r2SCAN gives an O atom (bonded to 3 Ga; 2.73 Å from the defect) at an O vacancy holding one H (charge +1; as H on metal; the missing O was bonded to 1 In and 2 Ga; nearest metals Ga at 1.7 Å, In at 2.2 Å, Ga at 2.5 Å, Zn at 3.0 Å and Ga at 3.5 Å) in low-density amorphous InGaZnO4 (5.53 g/cm³) (remark: such values missed their lab check; a learned potential made the glass) a nuclear quadrupole coupling constant C_Q of ¹⁷O of 4.95 MHz and a quadrupolar asymmetry parameter ηQ of 0.14.